{"formula": "Pd₈SbSe₂", "sg": "C2/m", "case": "(110) facet, 7.7 Å thin film", "xc": "r2SCAN meta-GGA", "average DOS within approximately ±0.2 eV of the Fermi level [states/eV per atom]": 0.526}
{"formula": "Au4Ag3In2", "sg": "C2/m", "case": "(001) surface, 8.4 Å film", "xc": "TM", "average DOS within approximately ±0.2 eV of the Fermi level [states/eV per atom]": 0.382}
{"formula": "Ba₃Au", "sg": "R3̄m", "case": "(112̄0) facet, 11.5 Å thin film", "xc": "MVS", "average DOS within approximately ±0.2 eV of the Fermi level [states/eV per atom]": 1.331}
{"formula": "Sr₃Pd₂Sn₃", "sg": "C2/m", "case": "(010) facet, 11.7 Å thin film", "xc": "DFT (PBEsol)", "average DOS within approximately ±0.2 eV of the Fermi level [states/eV per atom]": 0.649}
{"formula": "CoAl₅", "sg": "P3̄m1", "xc": "HSE06 hybrid DFT", "average DOS within approximately ±0.2 eV of the Fermi level [states/eV per atom]": 0.355}
{"formula": "HfAuIn", "sg": "I4/mmm", "case": "(110) surface, 7.2 Å film", "xc": "SOGGA", "average DOS within approximately ±0.2 eV of the Fermi level [states/eV per atom]": 0.566}
{"formula": "Hf₃PtCu₂Zn₃", "sg": "P6̄2m", "case": "(101̄0) facet, 5.9 Å thin film", "xc": "r²SCAN+SOC", "average DOS within approximately ±0.2 eV of the Fermi level [states/eV per atom]": 1.016}
{"formula": "ZrCoGe", "sg": "P4/nmm", "xc": "DFT-LDA", "average DOS within approximately ±0.2 eV of the Fermi level [states/eV per atom]": 0.907}
{"formula": "LuFe₄Ge₂", "case": "(100)-oriented slab, roughly 10 angstroms thick", "xc": "HSE06 hybrid DFT", "average DOS within approximately ±0.2 eV of the Fermi level [states/eV per atom]": 0.406, "degree of spin polarisation around E_F [%]": -16.94, "largest atomic spin magnetic moment [Bohr magnetons]": 3.136}
{"formula": "Sr₂Cu₃Al₆", "sg": "P6̄2m", "case": "(101̄0) facet, 20.1 Å thin film", "xc": "DFT (PBEsol)", "remark": "doubtful", "average DOS within approximately ±0.2 eV of the Fermi level [states/eV per atom]": 0.362}
{"formula": "RbMnVBr6", "sg": "P312", "xc": "r2SCAN meta-GGA", "remark": "doubtful: the run may have ended in a false, metastable or unconverged electronic or spin state", "average DOS within approximately ±0.2 eV of the Fermi level [states/eV per atom]": 0.644, "degree of spin polarisation around E_F [%]": 100}
{"formula": "Ti₃V₂C₅", "sg": "C2/m", "xc": "DFT (PBEsol)", "average DOS within approximately ±0.2 eV of the Fermi level [states/eV per atom]": 0.337, "G_H [GPa]": 210.9, "modulus of elasticity (Hill average) [GPa]": 509.9, "Poisson's ratio (Voigt–Reuss–Hill average)": 0.209, "isotropic aggregate V_P [km s⁻¹]": 10.29, "transverse sound velocity v_t of the polycrystalline aggregate [km s⁻¹]": 6.246}